Computed values

Within PBEsol, the band of the antisymmetric C-H stretch of CH3 bonded to O (6 modes per cell) at the reacting site after the step O-H* + Si(nPr)(OMe)3 → O-Si(OMe)3* + C3H8 on SiO2 (amorphous, surface OH: 4.1 nm⁻²) (1.5 nm² surface cell) (remark: not checked against measurements; one small patch, and a learned potential made the glass; the product may have lower forms) is found to have an out-of-plane IR intensity per cell of 49 km/mol.